Crystal  Symmetry  System  Functional  Remark  Result
Si–N bond cleavage in Si(OH)<sub>3</sub>-NH<sub>2</sub> (a silicon nitride cluster model) by HF<sub>2</sub>⁻ with NH<sub>4</sub>⁺ in aqueous solution  -  3 additional explicit water molecules, 1 M preassociated etchant, associative pathway  PBE0-D3(BJ)/SMD//B3LYP-D4  this method missed its lab check; ωB97M-V's Si-N barriers are far below those from measured etch rates  maximum Gibbs energy rise from the reactants or any minimum to a later transition state at 25 °C 24.8 kJ mol⁻¹; log10 of the per-bond transition state theory rate in s⁻¹ at 25 °C with 1 M preformed etchant complex 8.4
aqueous reaction between HF and Ge(OH)<sub>3</sub>-H that breaks the Ge–H bond  -  1 M etchant, 3 more waters treated explicitly, associative channel, distinct from the lowest-lying path found  r2SCAN-D4/SMD//B3LYP-D4  this method missed its lab check; ωB97M-V's barriers for Ge and SiGe are far above those from measured etch rates  maximum Gibbs energy rise from the reactants or any minimum to a later transition state at 25 °C 102.7 kJ mol⁻¹
amorphous InGaZnO4  -  In atom (neighbours O at 2.02, 2.05, 2.06, 2.08 and 2.63 Å; nearest metal Ga at 3.14 Å), defect-free, quenched sample 7  r2SCAN  not checked against measurements; a learned potential made the glass  In 1s BE shift (initial state only) vs. mean In BE of the defect-free film -0.33 eV
hexagonal copper(I) phosphide  -  -  r2SCAN+rVV10//rev-vdW-DF2  not checked against measurements  E<sub>form</sub> (from solid Cu and black phosphorus) -0.05 eV/atom
F/Co(0001) adlayer system with atomic F  -  0.85 nm² surface supercell  rev-vdW-DF2  at best metastable in rev-vdW-DF2; may be far too high, as forms that rebuild the surface were set aside  WF at 21.2 per nm² 9.15 eV; average net Bader charge on each adsorbate at 21.2 nm^-2 -0.42 e
Si(OH)(CH<sub>3</sub>)(SiH<sub>3</sub>)<sub>2</sub> + HF → SiF(OH)(CH<sub>3</sub>)(SiH<sub>3</sub>) + SiH<sub>4</sub> (in water)  -  undissociated solutes at 1 mol L⁻¹ in pure water, no explicit solvent molecules  LC-ωPBE-D3(BJ)/SMD//B3LYP-D4  checked against only a few measurements; the continuum hydrates HF too weakly  reaction free energy at 25 °C -139.0 kJ mol⁻¹
a 2-atom Au cluster on bare wurtzite ZnO(10-10)  -  unreacted with the surface  HSE06+D3(BJ)//r2SCAN+rVV10  the same calculation in r2SCAN+rVV10 missed its lab check  energy of the heaped or upright form less the flat-lying form 0.73 eV
bare Pnma-NiSi(010) (shortest cell edge along b)  -  F atom (bonded to Si of the surface) of reacted SiF4 (split into F3Si (on Si) and F (on Si)), adsorbed at a surface density of 0.89 × 10¹⁴ per cm²  r2SCAN+rVV10  the thin slab distorts; the surface is metastable, as it has a lower form; other products may be lower  adsorbate–surface F–Si bond length 1.61 Å; height h above the top non-H atom of the adsorbate-free slab 1.6 Å
3C-SiC  F-43m  B on Si's site, with the pure elements as reservoirs  r2SCAN with HSE06 band edges  not checked against measurements  formation energy for E<sub>F</sub> in the middle of the band gap 2.35 eV; thermodynamically stable charge state at E<sub>F</sub> = E<sub>VBM</sub> + E<sub>g</sub>/2 -1 e
AlH(CH3)Br adsorbed on Al-terminated Al3Ta(110)  -  -  rev-vdW-DF2  this method missed its lab check on binding energies  harmonic free energy of adsorption at 10 Pa and 200 °C -0.69 eV; harmonic free energy of adsorption at 10 Pa and 300 °C -0.42 eV; harmonic free energy of adsorption at 10 Pa and 400 °C -0.15 eV
a-SiO<sub>2</sub> functionalized with OH at 4.1 groups/nm²  -  S atom (bonded to O and Si of the surface) of adsorbed atomic S, adsorbed at a surface density of 0.69 × 10¹⁴ per cm²  PBEsol ΔSCF on r2SCAN+rVV10 geometries  not checked against measurements; one small patch, and a learned potential made the glass; the surface is metastable, as it has a lower form; a bond of the surface opens  XPS chemical shift of S 2p3/2 vs. S bonded to 2 H in H<sub>2</sub>S(g) -0.41 eV
hydrogenated amorphous SiCN with 21 atomic percent hydrogen (simulated as Si<sub>46</sub>N<sub>32</sub>C<sub>26</sub>H<sub>28</sub>)  -  one N2 molecule, deepest energy well in a single cell, centered 1.79 Å from the closest atom of the undisturbed matrix, with a closest contact of 2.41 Å between N and H  r2SCAN on r2SCAN+rVV10 geometries  not checked against measurements; the glass is a bond-switching model; bonds of the glass change; for the intact gas, which may also react with the glass; counted from a lower form of the glass  energy of solution from the gas phase (negative if energetically favourable) 0.03 eV
polar orthorhombic (Pca21) ZrO2 with La on 6.25% of the cation sites and Ta on 6.25% of the cation sites  -  stress-free, one quasi-random Zr28La2Ta2O64 cell, single domain, axis 1 the long one and 3 along the polarization as counted from fluorite  HSE06  not checked against measurements  C<sub>11</sub> 308 GPa; C<sub>22</sub> 385 GPa; C<sub>33</sub> 375 GPa; C<sub>23</sub> 130 GPa; C<sub>13</sub> 92 GPa; C<sub>12</sub> 122 GPa
polar orthorhombic (Pca21) HfO<sub>2</sub> with Ni on 3.12% of the cation sites and compensating vacancies on 1.56% of the O sites  -  fully relaxed Hf<sub>31</sub>NiO<sub>63</sub> supercell, one special quasi-random structure  r2SCAN+rVV10  -  Q<sub>Bader</sub>(Ni), mean 1.28 e; Q<sub>Bader</sub>(Hf), mean 2.73 e; Q<sub>Bader</sub>(O), mean -1.36 e
isolated neutral Ne–Pd diatomic system  -  lowest-energy electronic solution found, interaction potential in units of the bare nucleus–nucleus Coulomb energy  scalar-relativistic r2SCAN  not checked against measurements  screening function at an interatomic distance of 1.8 Å 0.000423; screening function at an interatomic distance of 2 Å 0.000173; screening function at an interatomic distance of 2.2 Å 6.47e-05; screening function at an interatomic distance of 2.4 Å 1.76e-05; screening function at an interatomic distance of 2.6 Å -3.1e-06
substitutional Ge at the Si site 2.6 Å below the Si-terminated (011) surface of MnP-type RhSi  -  unit cell with b < a < c  r2SCAN+rVV10 on rescaled rev-vdW-DF2 geometries  the same calculation in rev-vdW-DF2 missed its lab check on pure metals  substitution energy E<sub>sub</sub> (Ge on the Si site, elemental solid reference states) 0.70 eV; energy of segregation from the corresponding site 4.2 Å deep to this site (negative if favorable) 0.06 eV
gas-phase dissociation SeMe⁻ → Se + CH3⁻  -  -  ωB97M-V//ωB97X-D3(BJ)  not checked against measurements  energy of dissociation at 0 K 4.30 eV
AlF-covered Al-terminated γ-TiAl(110)  -  1.37 nm² surface supercell  rev-vdW-DF2  lies above a mixture of thinner and denser layers in rev-vdW-DF2  WF at 6.6 per nm² 4.96 eV; average net Bader charge on each adsorbate at 6.6 nm^-2 -0.19 e
gas-phase reaction Pb(NEt2)2 → Pb(NHEt)(NEt2) + C2H4  -  -  ωB97M(2)//PBE0-D3(BJ)  not checked against measurements  one-step enthalpic barrier at 298 K 239.3 kJ mol⁻¹
adsorbed O atom on O-precovered Mo(110), precoverage 6.2 × 10¹⁴ cm⁻²  -  1.12 nm² surface supercell  rev-vdW-DF2  -  sum of net atomic Bader charges over the adsorbate -1.04 e; work function change upon adsorption, ΔΦ 0.17 eV; wavenumber of the stiffest harmonic adsorbate mode 504 cm^-1
parkerite-type Rh<sub>3</sub>Bi<sub>2</sub>S<sub>2</sub>  -  r2SCAN-optimized geometry, lattice parameters a > b > c  r2SCAN  -  average Fermi velocity 4.27 ×10⁵ m/s
the reaction CCHCCHO* + O* → CCHCCO* + OH* on Ru(10-15)  -  -  harmonic transition-state theory on r2SCAN+rVV10//rev-vdW-DF2  the same calculation in rev-vdW-DF2 missed its lab check on barriers; a much lower path may exist  base-10 logarithm of the per-site forward rate constant in s⁻¹ at 200 °C and unit coverages -10.7; base-10 logarithm of the per-site forward rate constant in s⁻¹ at 300 °C and unit coverages -6.5; base-10 logarithm of the per-site forward rate constant in s⁻¹ at 400 °C and unit coverages -3.4; log10 of the backward rate constant in site⁻¹ s⁻¹ at 300 °C and unit coverages -2.8
ZrSi<sub>2</sub>(021) slab with one F atom substituted at the Zr site 1.1 Å below its Si-terminated surface  -  axes c < a < b, F relaxes off the site  RPBE on rescaled rev-vdW-DF2 geometries  the same calculation in rev-vdW-DF2 missed its lab check on pure metals; metastable, as the impurity lies over 1 eV lower away from the site  reaction energy for substituting F for Zr, consuming HF(g) and yielding ½ H<sub>2</sub>(g) and Zr(s) 4.52 eV; energy of segregation from the corresponding site 4.6 Å deep to this site (negative if favorable) -0.24 eV
SiO<sub>2</sub> layer on the (110) surface of silicon  -  O atom (bonded to 2 Si at 1.62 to 1.67 Å with an angle of 128°; 5.7 Å from the defect's centre; 1.0 Å into the amorphous SiO2 from the interface) at interstitial H (charge -1; 4.5 Å into the Si from the interface) in a stack  HSE06  one small model of the interface  O IAO charge (ground state) -0.90 e
the second transition state in the aqueous cleavage of the Si-C bond of Si(OH)3-CH3 (a cluster model of a low-k organosilicate) by water (helped by NH3)  -  3 further explicit waters, etchant at 1 mol/L, associative path; at this point: Si-C breaks and H transfer  ωB97M-V/SMD//B3LYP-D4  -  Si(central)–C(leaving) Wiberg index 0.19; IAO charge on the central Si atom 1.89 e; IAO partial charge of the leaving carbon atom -1.05 e
a-In–Ga–Zn–O with cation ratio In:Ga:Zn = 1:1:2  -  metal with a share of the trapped electrons at an O vacancy (charge 0)  r2SCAN  such values missed their lab check; a learned potential made the glass; some sites may ionize in a larger cell; most sites include a lasting rearrangement of the glass  site-averaged magnitude of the ⁶⁷Zn NMR quadrupolar coupling C_Q (5 such Zn sites) 21.7 MHz; smallest magnitude of C_Q = e²qQ/h for ⁶⁷Zn among 5 sites where the species is Zn 8.9 MHz; maximum absolute nuclear quadrupole coupling constant C_Q of zinc-67 among 5 sites where that atom is zinc 39.1 MHz; ⁶⁷Zn C_Q magnitude std. dev. (1σ, 5 Zn sites) 15.0 MHz
a-In–Ga–Zn–O with cation ratio In:Ga:Zn = 10:1:1  -  O atom (bonded to 3 In at 2.07 to 2.13 Å), no defects, quench #3  HSE06 on r2SCAN geometries  such values missed their lab check; a learned potential made the glass  ¹⁷O quadrupolar coupling constant C_Q 4.02 MHz
gas-phase ion-pair formation e⁻ + InMe3(CO) → InMe3⁻ + CO⁺ + e⁻  -  -  r2SCAN-D4//ωB97X-D3(BJ)  not checked against measurements  thermochemical threshold at 0 K 13.68 eV
Si at the Σ3 (112)[1-10] symmetric tilt grain boundary in fcc Cu  -  one solute atom per 0.63 nm²  PBEsol  the same calculation in r2SCAN missed its lab check  energy change on moving the solute from a substitutional site in bulk Cu to the most stable segregation site -0.15 eV
zinc-blende indium arsenide  #216  point defect Cu<sub>i</sub>, q = +1, defect density 1×10²⁰ cm⁻³, without phonon-carrier scattering  r2SCAN + T-matrix and Boltzmann transport  this method missed its lab check on dopants that give free carriers; the defect's scattering is probably a little low; the host's gap nearly or wholly closes in this functional  lattice thermal conductivity κ<sub>L</sub> at 300 K with the defect modeled as a massless force-constant perturbation 17.4 W m-1 K-1
Cu2O(100) with 5.6 bridging OH per nm² (a model of copper's native oxide)  -  reaction Ru(tmm)(CO)3 → Ru(tmm)(CO)2* + CO (Ru(tmm)(CO)3 = tricarbonyl(trimethylenemethane)ruthenium) at a full inhibitor layer of 3-hexyne (bound by hexyne + H* → C6H11*; 2.8 per nm²), 1.43 nm² cell, gas at 10 Pa  transition-state theory on optB88-vdW//r2SCAN+rVV10  not checked against measurements; a higher saddle may lie on the way; an unconfirmed saddle; the separated products may be too high; with estimated vibrations  base-10 logarithm of the per-site net rate in s⁻¹ at 150 °C, assuming no competing reactions -25.9; base-10 logarithm of the per-site net rate in s⁻¹ at 250 °C, assuming no competing reactions -21.0; base-10 logarithm of the per-site net rate in s⁻¹ at 350 °C, assuming no competing reactions -17.8
non-polar orthorhombic (Pbcn) Hf0.5Zr0.5O2 with Lu on 12.5% of the cation sites and Ta on 12.5% of the cation sites  -  stress-free, one quasi-random Hf12Zr12Lu4Ta4O64 cell  r2SCAN+rVV10  -  cell volume normalised by the number of cation sites 36.79 Å3